DFT results

The reaction O-H* + SiH(NMe2)3 → O-SiH(NMe2)2* + HNMe2 (SiH(NMe2)3 = tris(dimethylamino)silane) on methylated amorphous SiO2 (a model of SiOCH), with 2.8 Si-CH3 and 1.4 OH per nm² (1.45 nm² cell, gas at 10 Pa) was studied in transition-state theory on rev-vdW-DF2//r2SCAN+rVV10 (remark: this method missed its lab check on sticking probabilities; a higher saddle may lie on the way; one patch of a glass that a learned potential made; the slab may have a lower form), where its log10 of the net rate per site in s⁻¹, ignoring competing reactions (150 °C) equals -0.6, its log10 of the net rate per site in s⁻¹, ignoring competing reactions (250 °C) equals -1.1, its log10 of the net rate per site in s⁻¹, ignoring competing reactions (350 °C) equals -1.5 and its log10 of the net rate per site in s⁻¹, ignoring competing reactions (450 °C) equals -1.7.
Within transition-state theory on optB88-vdW//r2SCAN+rVV10, the reaction Ru(tmm)(CO)3 → Ru(tmm)(CO)2* + CO (Ru(tmm)(CO)3 = tricarbonyl(trimethylenemethane)ruthenium) at a full inhibitor layer of CF3COOH (bound by CF3COOH + NH2* → C2O2F3* + NH3; 3.4 per nm²) on NH2/NH-terminated amorphous Si3N4 (4.3 NH2/nm², 4.3 NH/nm²) (surface cell area 1.16 nm², p = 10 Pa) (remark: not checked against measurements; its edge-sharing tetrahedra may be unusually reactive; one patch of a glass that a learned potential made; the slab has a lower form; with estimated vibrations) is found to have a log10 of the net rate per site in s⁻¹, ignoring competing reactions (150 °C) of -18.3, a log10 of the net rate per site in s⁻¹, ignoring competing reactions (250 °C) of -14.8 and a log10 of the net rate per site in s⁻¹, ignoring competing reactions (350 °C) of -12.5.
The reaction O-H* + InMe3 → O-InMe2* + CH4 (InMe3 = trimethylindium) on a-HfO2 (6.7 OH/nm²) (surface cell area 1.19 nm², p = 10 Pa) was studied in transition-state theory on HSE06-D3(BJ)//r2SCAN+rVV10 (remark: r2SCAN+rVV10 missed its lab check on sticking probabilities; one patch of a glass that a learned potential made), where its log10 of the net rate per site in s⁻¹, ignoring competing reactions (150 °C) equals 4.3, its log10 of the net rate per site in s⁻¹, ignoring competing reactions (250 °C) equals 4.3, its log10 of the net rate per site in s⁻¹, ignoring competing reactions (350 °C) equals 4.2 and its log10 of the net rate per site in s⁻¹, ignoring competing reactions (450 °C) equals 4.0.
Within transition-state theory on rev-vdW-DF2//r2SCAN+rVV10, the reaction Hf(NMe2)4 → C8H23HfN4* + H* (by C-H scission; Hf(NMe2)4 = tetrakis(dimethylamido)hafnium) at a full inhibitor layer of C6H6 (bound by C6H6 → C6H6*; 2.5 per nm²) on clean ruthenium (0001) surface (surface cell area 1.57 nm², p = 10 Pa) (remark: not checked against measurements; assumes that the H is carried off; includes a rearrangement of the surface; the inhibitors move aside, over an unknown barrier; with estimated vibrations) is found to have a log10 of the net rate per site in s⁻¹, ignoring competing reactions (150 °C) of -18.0, a log10 of the net rate per site in s⁻¹, ignoring competing reactions (250 °C) of -15.8 and a log10 of the net rate per site in s⁻¹, ignoring competing reactions (350 °C) of -14.3.
Within transition-state theory on rev-vdW-DF2//r2SCAN+rVV10, the reaction MoCl5 → MoCl4* + Cl* on bare amorphous Al2O3 (1.11 nm² cell, gas at 10 Pa) (remark: this method missed its lab check on sticking probabilities; an upper limit; no saddle was found; one patch of a glass that a learned potential made; the adsorbed molecule has a nearly broken bond) is found to have a log10 of the net rate per site in s⁻¹, ignoring competing reactions (150 °C) of 4.2, a log10 of the net rate per site in s⁻¹, ignoring competing reactions (250 °C) of 4.1, a log10 of the net rate per site in s⁻¹, ignoring competing reactions (350 °C) of 4.1 and a log10 of the net rate per site in s⁻¹, ignoring competing reactions (450 °C) of 4.1.
Within transition-state theory on optB88-vdW//r2SCAN+rVV10, the reaction SiH(NMe2)3 → Si(NMe2)3* + H* (SiH(NMe2)3 = tris(dimethylamino)silane) on bare W(110) (1.13 nm² cell, gas at 10 Pa) (remark: r2SCAN+rVV10 missed its lab check on sticking probabilities; an upper limit; no saddle was found) is found to have a log10 of the net rate per site in s⁻¹, ignoring competing reactions (150 °C) of 4.3, a log10 of the net rate per site in s⁻¹, ignoring competing reactions (250 °C) of 4.3, a log10 of the net rate per site in s⁻¹, ignoring competing reactions (350 °C) of 4.2 and a log10 of the net rate per site in s⁻¹, ignoring competing reactions (450 °C) of 4.2.
Within transition-state theory on optB88-vdW//r2SCAN+rVV10, the reaction O-H* + Ta(NMe2)5 → O-Ta(NMe2)4* + HNMe2 (Ta(NMe2)5 = pentakis(dimethylamido)tantalum) on TiN(111), with a full layer of O in the places of the next N, and H on one O in three (0.93 nm² cell, gas at 10 Pa) (remark: r2SCAN+rVV10 missed its lab check on sticking probabilities; crowded by its periodic images; from a constrained structure, not a true saddle; with estimated vibrations) is found to have a log10 of the net rate per site in s⁻¹, ignoring competing reactions (150 °C) of -8.5, a log10 of the net rate per site in s⁻¹, ignoring competing reactions (250 °C) of -7.9, a log10 of the net rate per site in s⁻¹, ignoring competing reactions (350 °C) of -7.6 and a log10 of the net rate per site in s⁻¹, ignoring competing reactions (450 °C) of -7.3.
Within transition-state theory on r2SCAN+rVV10, the reaction SiH2(NEt2)2 → SiH(NEt2)2* + H* (SiH2(NEt2)2 = bis(diethylamino)silane) at a full inhibitor layer of aniline (bound by aniline → C6H6N* + ½ H2; 2.6 per nm²), less one molecule per cell, on clean molybdenum (110) surface (surface cell area 1.54 nm², p = 10 Pa) (remark: not checked against measurements; assumes that the H is carried off; with estimated vibrations) is found to have a log10 of the net rate per site in s⁻¹, ignoring competing reactions (150 °C) of 4.3, a log10 of the net rate per site in s⁻¹, ignoring competing reactions (250 °C) of 4.2 and a log10 of the net rate per site in s⁻¹, ignoring competing reactions (350 °C) of 4.2.